Computed values

* elemental silicon-I, migration of the argon interstitial, path: the lowest for long-range travel, charge 0: DFT-r2SCAN migration energy 1.19 eV
* hexagonal TaN (tantalum mononitride) (P-6m2, no. 187), vacancy-mediated migration of cobalt, occupying the Ta lattice site, associated with a missing Ta atom: HSE06 on r²SCAN geometries (remark: not checked against measurements; a hybrid on so coarse a k-mesh is unreliable in a metal; activation energies built on it missed their lab check) migration barrier within the (001) plane 3.15 eV
* hexagonal TiB2 (titanium diboride) (P6/mmm, no. 191), vacancy-mediated titanium self-diffusion, native-atom diffusion, not impurity diffusion: RPBE on r²SCAN geometries (remark: not checked against measurements; activation energies built on it missed their lab check) migration barrier within the (001) plane 5.79 eV, upper-bound activation energy for migration in three dimensions 8.24 eV
* hexagonal NbN (niobium mononitride) (P-6m2, no. 187), vacancy-mediated migration of cobalt, occupying the N lattice site, associated with a missing N atom: PBEsol on r²SCAN geometries (remark: not checked against measurements; a lower path may be missing; activation energies built on it missed their lab check) migration barrier within the (001) plane 2.87 eV, highest saddle-point energy for solute jumps, relative to the most stable solute–vacancy pair 0.42 eV
* trigonal Pt2Al3 (P-3m1, no. 164), platinum self-interstitial: DFT-r2SCAN (remark: this method missed its lab check on diffusion in compounds) migration barrier in the basal plane 2.31 eV, activation enthalpy of diffusion perpendicular to c, ΔH_f + ΔH_m, at stoichiometry and 300 °C 3.79 eV
* cubic Nb (niobium metal) (Im-3m, no. 229), vacancy-mediated migration of cobalt, occupying the Nb lattice site, associated with a missing Nb atom: optB86b-vdW on r²SCAN geometries (remark: not checked against measurements) barrier to long-range 3D migration 1.54 eV, highest saddle-point energy for solute jumps, relative to the most stable solute–vacancy pair 1.54 eV, vacancy–solute binding energy, positive for attraction 0.32 eV
* Al adatom on Al/V-terminated D022 Al3V(112), bulk-terminated surface: RPBE (remark: the same calculation in r2SCAN missed its lab check on pure metals' adatoms; the saddle point is unconfirmed; uses lower magnetic states in which it wasn't relaxed; this ideal face wouldn't be stable in equilibrium) energy barrier to migration parallel to [11-1] 0.40 eV, Arrhenius activation energy for diffusion (formation + migration) in direction [11-1], stoichiometric material at 300 °C 1.08 eV, energy barrier to migration at right angles to [11-1] 0.34 eV, ΔE_f + ΔE_m for diffusive transport perpendicular to [11-1], stoichiometric crystal at 300 °C 1.01 eV, diffusion barrier across [11-1] measured from the lowest-energy metastable state on the pathway 0.29 eV
* diffusion of the Si vacancy along the (110) twin boundary in MnP-type NiSi: RPBE (remark: not checked against measurements) [001] migration barrier 0.61 eV, [1-10] migration barrier 0.61 eV, migration barrier along the easiest direction, referenced to bulk -0.27 eV, migration barrier in the easiest direction minus the bulk's, plus the segregation energy -0.84 eV
* TiN (Fm-3m), Pt migration by the vacancy mechanism, on N's site, paired with a vacancy of N: optB86b-vdW on r²SCAN geometries (remark: not checked against measurements; activation energies built on it missed their lab check) barrier to long-range 3D migration 3.42 eV, highest saddle-point energy for solute jumps, relative to the most stable solute–vacancy pair 1.87 eV
* diffusion of the O self-interstitial along the (10-14) twin boundary in corundum Al2O3, net charge -2 e: DD-PBE0 (remark: not checked against measurements; no finite-size charge correction; the two grains differ in potential) [-12-10] migration barrier 1.64 eV, [-2021] migration barrier 1.29 eV, migration barrier along the easiest direction, referenced to bulk 0.77 eV
* the Si vacancy on Rh/Si-terminated MnP-type RhSi(101), top atoms shifted to the lowest form found in the cut's own cell: DFT-PBEsol (remark: the same calculation in r2SCAN missed its lab check on pure metals' adatoms) energy barrier to migration parallel to [010] 0.56 eV, Arrhenius activation energy for diffusion (formation + migration) in direction [010], stoichiometric material at 300 °C 1.54 eV
* cubic Al3Sc (scandium trialuminide) (Pm-3m, no. 221), scandium self-interstitial: RPBE (remark: the same calculation in r2SCAN missed its lab check on diffusion in compounds; its lowest form is Sc on Al's site plus Al interstitial) migration energy 0.72 eV, Q (formation plus migration), stoichiometric crystal at 300 °C 4.57 eV, saddle-point energy relative to the unreconstructed defect 0.63 eV
* Si adatom on the Lu/Si-terminated (001) surface of CrB-type LuSi, bulk-terminated surface: RPBE (remark: the same calculation in r2SCAN missed its lab check on pure metals' adatoms; this ideal face wouldn't be stable in equilibrium) energy barrier to migration parallel to [100] 1.37 eV, energy barrier to migration at right angles to [100] 1.65 eV
* hexagonal Ru (ruthenium metal) (P6_3/mmc, no. 194), vacancy-mediated migration of molybdenum, occupying the Ru lattice site, associated with a missing Ru atom: DFT-r2SCAN (remark: not checked against measurements) barrier to long-range 3D migration 2.33 eV, highest saddle-point energy for solute jumps, relative to the most stable solute–vacancy pair 1.59 eV, vacancy–solute binding energy, positive for attraction 0.02 eV
* TiC (Fm-3m), W migration by the vacancy mechanism, on Ti's site, paired with a vacancy of Ti: RPBE on r²SCAN geometries (remark: not checked against measurements; a lower, disordered structure isn't counted; a lower path may be missing; activation energies built on it missed their lab check) barrier to long-range 3D migration 5.34 eV, highest saddle-point energy for solute jumps, relative to the most stable solute–vacancy pair 5.05 eV
* cubic NiSi2 (nickel disilicide) (Fm-3m, no. 225), migration of the oxygen interstitial, path: the lowest for long-range travel: DFT-r2SCAN (remark: not checked against measurements) migration energy 0.95 eV, migration volume ΔV_m = ∂E_m/∂P -3.0 Å^3, lowest slope of migration energy vs. tensile biaxial strain in the (001) plane among hop orientations 1 meV/%, rate of change of the diffusion barrier with equibiaxial tensile strain in the (001) plane, highest value over orientations 28 meV/%, smallest signed change in migration barrier per unit tensile strain over all orientations, uniaxial stress along [100] 0 meV/%, maximum strain derivative of the migration barrier over orientations, uniaxial stress along [100] (tensile strain positive) 16 meV/%
* diffusion of the Al self-interstitial along the Σ5 (310)[001] symmetric tilt grain boundary in CsCl-type NiAl: RPBE (remark: not checked against measurements; a path might leave an antisite behind; may depend on the cell's width) [1-30] migration barrier 2.32 eV
* 3C-carborundum (F-43m, no. 216), silicon-vacancy-assisted migration of silicon-site nitrogen, path: the lowest for long-range travel, charge -1: DFT-HSE06 (remark: not checked against measurements) migration energy 6.16 eV
* diffusion of the interstitial H along the coincidence interface of Al3Sc(111) with Ti-terminated TiN(111), commensurate 1:4 interface supercell, rotated 0°, TiN strained -3.4%/-3.4%: DFT-r2SCAN (remark: this method missed its lab check; an idealized interface) [10-1] migration barrier 1.22 eV, [-12-1] migration barrier 1.22 eV, migration barrier along the easiest direction, referenced to bulk 1.06 eV, migration barrier in the easiest direction minus the bulk's, plus the segregation energy -0.36 eV
* tetragonal Ti2CN (I4_1/amd, no. 141), migration of the aluminum interstitial, atomically ordered alloy: PBEsol on r²SCAN geometries (remark: not checked against measurements) migration barrier E_m (∥ [100]) 1.30 eV, barrier to long-range 3D migration 2.12 eV, E_sol of Al at the highest saddle point (μ_Al = E_bulk) 8.83 eV
* cubic Al2Y (Fd-3m, no. 227), vacant aluminum site: RPBE (remark: the same calculation in r2SCAN missed its lab check on diffusion in compounds) migration energy 0.79 eV, Q (formation plus migration), stoichiometric crystal at 300 °C 2.32 eV
* monoclinic InGaZnO4 (indium gallium zinc oxide) (P2/m, no. 10), migration of the sulfur interstitial, with its cations ordered, path: the lowest for long-range travel along one line, charge 0: DFT-r2SCAN (remark: not checked against measurements) migration energy 0.51 eV
* cubic TaC (tantalum monocarbide) (Fm-3m, no. 225), migration of the germanium interstitial: RPBE on r²SCAN geometries (remark: not checked against measurements) barrier to long-range 3D migration 3.41 eV, E_sol of Ge at the highest saddle point (μ_Ge = E_bulk) 12.33 eV, energy of the true interstitial relative to the lowest-energy configuration, in which it occupies a host site 1.37 eV, direct interstitial hopping barrier (no intermediate substitutional configuration) 2.05 eV
* ZrAl (Cmcm), Al on Zr's site paired with one Zr vacancy: DFT-r2SCAN (remark: this method missed its lab check on diffusion in compounds; its lowest form is Al vacancy plus 2 × Al on Zr's site; uses lower magnetic states in which it wasn't relaxed) migration barrier along the a axis 1.81 eV, total activation enthalpy of diffusion along [100], ΔH_f + ΔH_m, at stoichiometry and 300 °C 5.82 eV, migration energy along a, referenced to the lowest-energy metastable state on the migration path 1.57 eV, activated-state energy for defect transport in the a direction, measured from the unreconstructed structure 1.71 eV, activation energy for migration along [001] 1.70 eV, activation energy for diffusion along c (formation + migration), stoichiometric crystal at 300 °C 5.70 eV